Simulation summary

Task: estimate the rVV10 result for Pb2CdO2BrCl (space group P-1).
Answer: highest zone-center phonon frequency of the computed cell 453.3 cm⁻¹ and ΔE_mix vs. C2/m Pb2CdO2Cl2 and C2/m Pb2CdO2Br2 2.052 meV per atom

Q: What does DFT (r2SCAN) give for Fe5Ir4 (space group I4/mmm) (remark: not the ground state)?
A: The a is 7.987 Å and the calculated density is 14.61 g/cm3.

Task: estimate the PET-OMAD-S (machine-learned potential) result for a neutral vacant Zr site in LiZrPtGa (space group F-43m) (32-atom simulation cell, with respect to the elemental phases).
Answer: E_f 0.88 eV

Q: What does MACE-MPA-0 (machine-learned potential) give for the (100) surface of Co2Pd2Ni5 (space group C2/m) (20.5 Å film)?
A: The surface energy γ is 2.68 J m-2.

Q: What does r²SCAN+D4 give for the (11-20) surface plane of LuLaO2 (space group R-3m) (slab thickness = 8.4 Å)?
A: The surface energy γ is 1.64 J m-2.

Q: What does hybrid DFT (HSE06) give for InAl2As3 (space group Cc)?
A: The calculated energy gap is 1.96 eV.

Q: What does mBEEF give for a Pb-on-Nb substitution in delta′-niobium(III) nitride (site fraction 1/18) (remark: doubtful: it includes the strain energy of another functional's geometry)?
A: The substitution energy E_sub is 6.54 eV.

Task: estimate the DFT (r2SCAN) result for the (10-10) surface plane of Ba2BiI (space group R-3m) (slab thickness = 13.1 Å).
Answer: average nearest-neighbor distance 3.442 Å, extent of the slab's atomic coordinates along the surface normal 11.58 Å and minimum nearest-neighbour distance 3.249 Å

Q: What does DFT (r2SCAN) give for a slab cut parallel to the (10-10) plane of BaO (baria) (ca. 8 Å thick, outermost barium exchanged for lead)?
A: The E_vac − E_VBM is 4.63 eV.

Task: estimate the hybrid DFT (HSE06) result for CaMnRuSi2 (space group I-4m2).
Answer: net magnetization 0.61 Bohr magnetons per atom

Q: What does DFT (r2SCAN) give for a Sb-on-Se substitution (site 2 of 10) in a sheet of Hf3ZrTiSe10 (site fraction 1/20)?
A: The calculated E_LUMO − E_HOMO is 0.000 eV.

Q: What does MACE-MPA-0 (machine-learned potential) give for a neutral Ga vacancy (5-fold site) in SrRh4Ga6 (space group P-6m2) (33-atom cell, from the pure elements)?
A: The E_f is 2.08 eV.